Simulation summary

## amorphous In-Ga-Zn oxide (In:Ga:Zn = 2:3:1), O atom (of a hydroxyl; neighbours Zn at 1.97 Å (which has 4 O), In at 2.14 Å (5 O), In at 2.55 Å (6 O); H at 0.974 Å; 0.97 Å from the defect) at interstitial H (charge +1; as a hydroxyl; nearest metals Zn at 2.3 Å, Ga at 2.6 Å, In at 2.6 Å, In at 2.7 Å and Ga at 2.9 Å)
r2SCAN with a full core hole results
remark: such values missed their lab check; a learned potential made the glass
O K-edge XANES onset shift (same atom, with defect minus without): 2.57 eV
shift in the center of gravity of the O K-edge absorption relative to the same atom without the defect: 1.12 eV

## Σ9 (221)[1-10] symmetric tilt grain boundary in face-centred cubic Au with Tl replacing Au at the boundary, one Tl atom per 0.51 nm² of boundary, pulled along its normal at 0 K with the lateral lattice held, 76-site bicrystal 5.8 Å across at its narrowest with boundaries 13 Å apart, strain counted from the clean bicrystal's length
r²SCAN results
remark: a rearranged structure's, as it gave way in part first, so it may depend much on the loading steps
most-elongated Au-Au bond distance at the stress peak: 4.64 Å
radius of the largest void at peak stress, measured to the nearest nucleus: 2.5 Å
maximum interatomic lateral slip at the point of maximum stress: 1.4 Å

## S-substituted BP (F-43m, P-site dopant fraction 6.25%, dopant concentration 2.7×10²¹ cm⁻³), periodic array of neutral dopants, at the undoped r2SCAN lattice, no spin-orbit coupling
LAK on r2SCAN geometries results
remark: the same calculation in HSE06 missed its lab check
Fermi level position above the VBM: 2.209 eV
electron optical effective mass: 0.465 m0
bare plasma frequency ω_p: 2.82 eV

## InGaZnO4 (amorphous, quench rate = 270 K/ps), In atom (bonded to 7 O; 3.67 Å from the defect) at an O vacancy with one H 3.0 Å away (charge -1; as H on metal; the missing O was bonded to 1 In, 1 Ga and 1 Zn; the metals nearest to the vacant site are Zn at 1.6 Å, In at 2.0 Å, Ga at 2.5 Å, Zn at 3.1 Å and Zn at 3.5 Å)
r²SCAN results
remark: such values missed their lab check, which had only other elements; a learned potential made the glass; it may ionize in a larger cell; metals trap two of the electrons, and in HSE06 such forms are almost never as stable as charge +1; includes a lasting rearrangement of the glass; the sign means little, as η is near 1
¹¹⁵In nuclear quadrupole coupling constant (C_Q): 104 MHz
quadrupolar asymmetry: 0.96

## zinc-blende ZnSe in F-43m, Al on Zn's site next to Li on Zn's site, charge 0, Cs symmetry
r²SCAN results
average Li–Se bond length (4 bonds of the defect Li, 64-site supercell, single k-point): 2.478 Å
average Al–Se bond length (4 bonds of the defect Al, 64-site supercell, single k-point): 2.409 Å
net spin magnetic moment: 0 Bohr magnetons

## amorphous 1:1:4 indium-gallium-zinc oxide, O atom (bonded to 1 In and 3 Zn; 2.22 Å from the defect) at an O vacancy (charge +2; the missing O was bonded to 1 In, 1 Ga and 2 Zn; nearest metals Zn at 2.1 Å, Zn at 2.3 Å, Ga at 2.3 Å, In at 2.6 Å and Ga at 2.9 Å)
r²SCAN results
remark: such values missed their lab check; a learned potential made the glass
C_Q(¹⁷O): -2.48 MHz
quadrupolar asymmetry: 0.43

## interstitial O2 molecule in 1:1:2 amorphous In-Ga-Zn oxide (ratio In:Ga:Zn), mean over sites beside voids
r²SCAN results
remark: a learned potential made the glass; not checked against measurements, and a related check on crystals missed
transition level ε(0/-1) measured down from the CBM: 0.40 eV

## gaseous HOCl, name: hypochlorous acid
G0W0@ωB97X-D3(BJ)//ωB97X-D3(BJ) results
binding energy of occupied level 1, counted from the highest, with levels of like energy grouped: 11.2 eV
binding energy of occupied level 2, counted from the highest, with levels of like energy grouped: 12.2 eV
binding energy of occupied level 3, counted from the highest, with levels of like energy grouped: 15.0 eV
binding energy of occupied level 4, counted from the highest, with levels of like energy grouped: 15.8 eV
binding energy of occupied level 5, counted from the highest, with levels of like energy grouped: 18.4 eV

## Ge:V (Fd-3m, 3.12 at.% substitutional, N_V = 1.4×10²¹ cm⁻³), periodic array of neutral dopants, at the undoped r2SCAN lattice, no spin-orbit coupling, conduction band edge taken at L
LAK on r2SCAN geometries results
remark: not checked against measurements
E_V − E_F: 0.282 eV
E_C − E_F: 1.337 eV

## (0001) slab in vacuum with 6 cation layers cleaved from bulk wurtzite ZnO (space group P6_3mc), 2×2 cell, with 3 × (Cl⁻ added on the positive face and H⁺ added on the negative face) per 36 Å² cell
r2SCAN+rVV10 results
remark: not checked against measurements
mean bond length of chlorine with 2 cation neighbours on the positively polarised face: 2.39 Å
average Bader charge of 2-fold coordinated Cl on the positive polar surface: -0.52 e
mean bond length of oxygen with 4 cation neighbours on the positively polarised face: 2.00 Å
average Bader charge of 4-fold coordinated O on the positive polar surface: -1.24 e

## amorphous 2:1:3 indium-gallium-zinc oxide, O atom (neighbours Ga at 1.85 Å (which has 4 O), Zn at 2.08 Å (4 O), Zn at 2.15 Å (4 O), In at 2.17 Å (6 O); 2.29 Å from the defect) at an O vacancy holding one H (charge +1; as H on metal; the missing O was bonded to 1 Ga and 2 Zn; nearest metals Ga at 1.8 Å, Zn at 1.9 Å, Zn at 2.1 Å, Zn at 2.9 Å and Ga at 3.3 Å)
LAK ΔSCF on r2SCAN geometries results
remark: not checked against measurements; a learned potential made the glass; without the cell's charged background, about 0.2 eV higher per unit of positive charge
O 1s core-level binding energy shift relative to the O average in the defect-free film: 0.17 eV

## reaction Pt(MeCp)* + O* → Pt* + cyclo[C(CH3)(O)CHCHCHCH]* on Pt(111)
optB88-vdW//rev-vdW-DF2 results
remark: the same calculation in rev-vdW-DF2 missed its lab check; the saddle is only one stage's, and another may be higher; the barrier may be too low, as DFT didn't follow the whole path; DFT didn't follow the whole path
activation energy relative to the separately adsorbed reactants: 1.30 eV